We ran transition-state theory on RPBE with PBEsol's prefactor on a single Pt adatom at an A-type step on Pt(111) (remark: the same calculation in r2SCAN+rVV10 missed its lab check on barriers) and found that its downhill hop rate across the step edge, per path, 25 °C is 1.8e+06 s⁻¹, its downhill hop rate across the step edge, per path, 100 °C is 2.9e+07 s⁻¹, its downhill hop rate across the step edge, per path, 250 °C is 6.8e+08 s⁻¹ and its downhill hop rate across the step edge, per path, 400 °C is 3.9e+09 s⁻¹.
When surface-bound Co(CH2CHCH2)(CO)3 on silicon-terminated CoSi2(111) is calculated with optB88-vdW//rev-vdW-DF2 (remark: the same calculation in rev-vdW-DF2 missed its lab check; an adsorbed state has a lower form, perhaps behind a barrier), the adsorption energy (negative values indicate binding) is -0.69 eV and the ΔEf [Co(s), CH4(g), H2O(g), H2(g) reference] is 8.05 eV.
We ran transition-state theory on RPBE//r²SCAN+rVV10 on the reaction O-H* + HfCl4 → O-HfCl3* + HCl (first ligand exchange) on MgO(111) hydroxylated to 13.1 bridging OH per nm² (lateral cell area of 0.91 nm²) (remark: r2SCAN+rVV10 missed its lab check on barriers) and found that its log10[k(100 °C)/s⁻¹], starting from the adsorbed state is 8.8, its log10[k(200 °C)/s⁻¹], starting from the adsorbed state is 9.7, its log10[k(300 °C)/s⁻¹], starting from the adsorbed state is 10.3 and its log10[k(400 °C)/s⁻¹], starting from the adsorbed state is 10.7.
We ran r²SCAN-D4/SMD//B3LYP-D4 on HCl-induced splitting of InF2(H2O)-OIn(OH)2(H2O) (In2O3 model cluster) at its In–O bond under aqueous conditions (3 additional explicit water molecules, 1 M preassociated etchant, incoming ligand binds to the metal first) (remark: this method missed its lab check; the change with temperature is unreliable; the metal has fewer neighbors than in many solids, so may react far more easily than its film; the metal may hold too few waters; ωB97M-V's barriers on metals are below measured ones; forms with a further bridge, which can be much lower, were left out) and found that its per-bond log10 TST rate (rate in s⁻¹) for 1 M preassociated etchant at T = 80 °C is 5.7.
When Si–O bond cleavage by H3PO4 in the low-k organosilicate cluster model Si(OSiH3)2(CH3)-OSiH3 in aqueous solution (extra explicit waters: 3, etchant: 1 M, mechanism: direct (no adduct), path: alternative to the lowest found) is calculated with ωB97M-V/C-PCM//B3LYP-D4 (remark: this method missed its lab check), the activation free energy at 25 °C (largest rise from the reactants or any earlier minimum) is 103.3 kJ mol⁻¹.
We ran r²SCAN on r²SCAN+rVV10 geometries on a Pca2_1 ZrO2 (011) slab in vacuum (8 cation layers) (polar axis ∥ c, double-sided HCl adsorption at 3 per 38 Å² per face) (remark: not checked against measurements) and found that its energy of the parent bulk crystal relative to the bulk monoclinic (P21/c) phase is 50.0 meV per cation.
When Mg on Si's site in diamond cubic Si (Fd-3m) (charge 0, C3v but nearly Td symmetry, atom: the defect's Mg, with 4 Si as neighbours) is calculated with RPBE at r²SCAN's lattice, the highest single-atom vibrational wavenumber in a 64-site cell with one k-point and all other atoms frozen is 297 cm^-1.
We ran r²SCAN+rVV10 on tetragonal-phase (P4mm) PbTiO3(001) with VO2-terminated SrVO3(001) top and bottom contacts shorted together (17 cation planes thick, ending in PbO, cubic perovskite SrVO3 strained to fit the film, abrupt single-domain model, at the interface that the polarization points toward) (remark: not checked against measurements) and found that its surface density of contacts between the film's Pb and the electrode's Sr is 6.6 per nm², its shortest distance from a film lead atom to an electrode strontium atom is 3.75 Å and its average Pb(film)–Sr(electrode) bond length is 3.75 Å.